When NaCo2Se2 (I4/mmm) is calculated with r2SCAN meta-GGA, the net spin moment is 0.0 μB per atom. When trigonal Ba2SnTe3 (P-3m1, trigonal) is calculated with r2SCAN meta-GGA, the net spin moment is 0.0 μB per atom. We ran r2SCAN meta-GGA on tetragonal Zr6AlGe (P4/mbm, tetragonal) and found that its net spin moment is 0.0 μB per atom. We ran r2SCAN meta-GGA on La2Pd12Si7 (P-3) and found that its net spin moment is 0.0 μB per atom. When BaAgZnO3 (Cmcm) is calculated with r2SCAN meta-GGA, the net spin moment is 0.0 μB per atom. We ran r2SCAN+rVV10 on trigonal Hf2PNS (P3m1, trigonal) and found that its net spin moment is 0.0 μB per atom. We ran r2SCANh on rhombohedral CaMgTe2 (R-3m, rhombohedral) and found that its net spin moment is 0.0 μB per atom. When orthorhombic H6B8O15 (Aem2, orthorhombic) is calculated with r2SCAN+rVV10, the net spin moment is 0.0 μB per atom. We ran r2SCAN meta-GGA on monoclinic Sc2RhO5 (C2/m, monoclinic) (remark: the magnetic order is undecided) and found that its net spin moment is 0.1 μB per atom. We ran r2SCAN meta-GGA on Fe6CoRhPt (P-3m1) and found that its net spin moment is 2.4 μB per atom. When tetragonal Au2Ga3Al (P4/nmm, tetragonal) is calculated with r2SCAN meta-GGA, the net spin moment is 0.0 μB per atom. We ran r2SCAN+U on DyNiPtO4 (P-1) (remark: 4f moments left out) and found that its net spin moment is 0.0 μB per atom. We ran r2SCAN+rVV10 on monoclinic BiSnF5 (C2/m, monoclinic) and found that its net spin moment is 0.0 μB per atom. When orthorhombic BiMo2O7 (Cmcm, orthorhombic) is calculated with r2SCAN+rVV10, the net spin moment is 0.0 μB per atom. We ran r2SCAN+U on monoclinic WO2 (P21/c) and found that its net spin moment is 0.0 μB per atom. We ran r2SCAN meta-GGA on hexagonal ScB (P-6m2, hexagonal) (remark: the magnetic order is undecided) and found that its net spin moment is 0.2 μB per atom. When CaLu6SnO12 (R3) is calculated with HSE06 hybrid DFT, the net spin moment is 0.0 μB per atom. When trigonal Co2Rh3 (P-3m1, trigonal) is calculated with r2SCAN meta-GGA, the net spin moment is 0.0 μB per atom. When rhombohedral Ti24W32C39 (R-3m, rhombohedral) is calculated with r2SCAN meta-GGA, the net spin moment is 0.0 μB per atom. We ran r2SCAN+rVV10 on cubic CuAu3Te4 (P-43m, cubic) and found that its net spin moment is 0.0 μB per atom. We ran r2SCAN+rVV10 on B2TeS2 (R-3m) and found that its net spin moment is 0.0 μB per atom. We ran r2SCAN+U+rVV10 on orthorhombic FeOCl2 (Immm, orthorhombic) and found that its net spin moment is 0.0 μB per atom. When trigonal MnRuO3(SO4) (P-3, trigonal) is calculated with r2SCAN+U+rVV10, the net spin moment is 0.2 μB per atom. When tetragonal SrRuO5 (P4/nmm, tetragonal) is calculated with r2SCAN meta-GGA, the net spin moment is 0.0 μB per atom. When delta-RbPbI3 is calculated with r2SCAN+rVV10, the net spin moment is 0.0 μB per atom. When orthorhombic CrNi2Ga2 (Cmcm, orthorhombic) is calculated with r2SCAN meta-GGA, the net spin moment is 0.0 μB per atom. We ran r2SCAN+U on orthorhombic SrTi3O4 (Immm, orthorhombic) and found that its net spin moment is 0.0 μB per atom. We ran r2SCAN+rVV10 on trigonal InMoN2 (P-3m1, trigonal) and found that its net spin moment is 0.0 μB per atom. We ran r2SCAN meta-GGA on Ba2Sr3Ga3Pa3TiO18 (P3) and found that its net spin moment is 0.0 μB per atom. We ran rev-vdW-DF2 on tetragonal K2NaI2 (P4/nmm, tetragonal) and found that its net spin moment is 0.0 μB per atom. We ran r2SCAN meta-GGA on tetragonal Mo4Si (I4/mmm, tetragonal) and found that its net spin moment is 0.0 μB per atom. When rhombohedral AgAuF2 (R-3m, rhombohedral) is calculated with r2SCAN+rVV10, the net spin moment is 0.0 μB per atom.